amorphous indium germanium oxide (In:Ge = 5:1 in atomic ratio) with interstitial hydrogen, 155-atom sample no. 1
functional: HSE06 (relaxed in HSE06) + transition-state theory with r2SCAN prefactors
remark: a learned potential made the glass; the activation energy is too high, to judge by measurements on In-Ga-Zn oxides
activation energy of the defect's diffusivity at charge +1, 100 to 400 °C: 0.74 eV
log₁₀(D₀ / cm² s⁻¹) for charge state +1, 100–400 °C: -2.5

amorphous indium titanium oxide (In:Ti = 5:1 in atomic ratio) with interstitial hydrogen, mean over samples
functional: HISS + transition-state theory with r2SCAN prefactors
remark: a learned potential made the glass; the activation energy is too high, to judge by measurements on In-Ga-Zn oxides
activation energy of the defect's diffusivity at charge +1, 100 to 400 °C: 1.39 eV

amorphous indium magnesium oxide (In:Mg = 5:1 in atomic ratio) with interstitial hydrogen, 145-atom sample no. 6
functional: DD-PBE0 + transition-state theory with r2SCAN prefactors
remark: a learned potential made the glass; the activation energy is too high, to judge by measurements on In-Ga-Zn oxides
activation energy of the defect's diffusivity at charge +1, 100 to 400 °C: 1.53 eV
log₁₀(D₀ / cm² s⁻¹) for charge state +1, 100–400 °C: -1.2

low-density a-InGaZnO4 (5.53 g/cm³) with interstitial H, 168-atom sample no. 2
functional: HISS + transition-state theory with r2SCAN prefactors
remark: a learned potential made the glass; the activation energy is too high, to judge by measurements
activation energy of the defect's diffusivity at charge +1, 100 to 400 °C: 1.22 eV
log₁₀(D₀ / cm² s⁻¹) for charge state +1, 100–400 °C: -1.5

H interstitial in amorphous In-Ga-Zn-O (In:Ga:Zn = 10:1:1), 177-atom sample no. 2
functional: HISS + transition-state theory with r2SCAN prefactors
remark: a learned potential made the glass; the activation energy is too high, to judge by measurements
activation energy of the defect's diffusivity at charge +1, 100 to 400 °C: 1.63 eV
log₁₀(D₀ / cm² s⁻¹) for charge state +1, 100–400 °C: -0.7

H interstitial in amorphous In-Ga-Sn-O (In:Ga:Sn = 4:1:1), 155-atom sample no. 4
functional: HSE06 (relaxed in HSE06) + transition-state theory with r2SCAN prefactors
remark: a learned potential made the glass; the activation energy is too high, to judge by measurements on In-Ga-Zn oxides
activation energy of the defect's diffusivity at charge +1, 100 to 400 °C: 1.49 eV
log₁₀(D₀ / cm² s⁻¹) for charge state +1, 100–400 °C: -0.7

H interstitial in amorphous In-W-Zn-O (In:W:Zn = 3:1:2), mean over samples
functional: HISS + transition-state theory with r2SCAN prefactors
remark: a learned potential made the glass; the activation energy is too high, to judge by measurements on In-Ga-Zn oxides
activation energy of the defect's diffusivity at charge +1, 100 to 400 °C: 1.24 eV

an O vacancy in amorphous In-Ga-Zn oxide (In:Ga:Zn = 3:1:1), 168-atom sample no. 7
functional: r2SCAN + transition-state theory
remark: a learned potential made the glass; not checked against measurements; corrected for the glass's own relaxation
activation energy of the defect's diffusivity at charge +2, 100 to 400 °C: 1.18 eV
log₁₀(D₀ / cm² s⁻¹) for charge state +2, 100–400 °C: -0.4

interstitial H in amorphous In-Si oxide (In:Si = 14:1), mean over samples
functional: DD-PBE0 + transition-state theory with r2SCAN prefactors
remark: a learned potential made the glass; the activation energy is too high, to judge by measurements on In-Ga-Zn oxides
activation energy of the defect's diffusivity at charge +1, 100 to 400 °C: 1.21 eV

H interstitial in amorphous In-Sn-Zn-O (In:Sn:Zn = 1:1:1), 150-atom sample no. 4
functional: r2SCAN + transition-state theory
remark: a learned potential made the glass; the activation energy is too high, to judge by measurements on In-Ga-Zn oxides
activation energy of the defect's diffusivity at charge +1, 100 to 400 °C: 1.21 eV
log₁₀(D₀ / cm² s⁻¹) for charge state +1, 100–400 °C: -1.5

interstitial H in non-crystalline SnO2, 156-atom sample no. 1
functional: HSE06 + transition-state theory with r2SCAN prefactors
remark: a learned potential made the glass; the activation energy is too high, to judge by measurements on In-Ga-Zn oxides
activation energy of the defect's diffusivity at charge +1, 100 to 400 °C: 1.23 eV
log₁₀(D₀ / cm² s⁻¹) for charge state +1, 100–400 °C: -1.6

interstitial H in amorphous In-W oxide (In:W = 14:1), 156-atom sample no. 3
functional: HSE06 (relaxed in HSE06) + transition-state theory with r2SCAN prefactors
remark: a learned potential made the glass; the activation energy is too high, to judge by measurements on In-Ga-Zn oxides
activation energy of the defect's diffusivity at charge +1, 100 to 400 °C: 1.29 eV
log₁₀(D₀ / cm² s⁻¹) for charge state +1, 100–400 °C: -1.8